| Compound | Symmetry | System | Method | Result |
|---|---|---|---|---|
| Ir8Pd3Hg3CdGa9 | Pmm2 | - | r²SCAN | density 14.41 g/cm³; cohesive energy 4.45 eV/atom; states at Fermi level 0.312 per eV per atom |
| NiAu7 | Fm-3m | - | revTPSS | net magnetic moment 0.0 μB per atom |
| Sc3Sb4 | P4/nmm | - | r²SCAN | volume 25 Å³ per atom |
| Na2ZrSnTe4 | P2/c | - | r2SCAN+rVV10 | calculated band gap 0.8 eV |
| Ba3AgPb3 | C2/m | - | r²SCAN | mean energy of a set of vacancies 1.16 eV |
| Cu11O3 | Cmme | - | r²SCAN | density 7.24 g/cm³; energy above competing phases 54 meV/atom; cohesive energy 3.94 eV/atom; states at Fermi level 0.14 per eV per atom |
| Sr29La2O32 | C2/m | - | r²SCAN | net magnetic moment 0.0 μB per atom |
| Zr2TaSi | P42/n | (110) facet | r²SCAN | work function 3.1 eV |
| Ca5Si2Sb | I4/mcm | neutral Ca vacancy | r²SCAN | change of the net moment by a vacancy -1.69 μB |
| MgIn10Se10S6 | Pnnm | - | HSE06 | calculated least direct gap 0.92 eV |
| indium(I) oxide | P63mc | spin polarization neglected | r2SCAN+rVV10 | volume 19 Å³ per atom |
| PdZr8P4Se8 | R3m | - | r²SCAN | density 5.67 g/cm³; energy above competing phases 59 meV/atom; cohesive energy 5.43 eV/atom; states at Fermi level 0.30 per eV per atom |